Calculated properties

formula	space group	method	formation energy [eV per atom]
Ti3NbSi8	C222, orthorhombic	SevenNet-l3i5 (machine-learned potential)	-0.58